First-principles data

Y adatom on a free-standing GaS monolayer containing a single top-layer S vacancy | HSE06+rVV10 on r2SCAN+rVV10 geometries (remark: the same calculation in r2SCAN+rVV10 missed its lab check; may not be converged; the highest hop lies on one face, not in the crossing) | energy at the penetration transition state, referenced to the free atom -2.81 eV | energy at the through-sheet saddle point with respect to an adatom on the defect-free sheet -1.12 eV
one Ta atom on free-standing monolayer h-BN with a four-atom hole (one N and its three neighbours) whose 6 rim atoms each carry one H | HSE06+rVV10 on r2SCAN+rVV10 geometries (remark: the same calculation in r2SCAN+rVV10 missed its lab check) | energy at the penetration transition state, referenced to the free atom -0.04 eV | energy at the through-sheet saddle point with respect to an adatom on the defect-free sheet 0.64 eV
one Zr atom on free-standing pristine monolayer GaS | rev-vdW-DF2 on r2SCAN+rVV10 geometries (remark: the same calculation in r2SCAN+rVV10 missed its lab check; the atom pulls one of the sheet's from its place) | energy at the penetration transition state, referenced to the free atom -2.72 eV
single Zr atom on free-standing monolayer 1H-MoS₂ with one S of the top layer substituted by O | rev-vdW-DF2 on r2SCAN+rVV10 geometries (remark: the same calculation in r2SCAN+rVV10 missed its lab check) | energy at the penetration transition state, referenced to the free atom -1.41 eV | energy at the through-sheet saddle point with respect to an adatom on the defect-free sheet 2.00 eV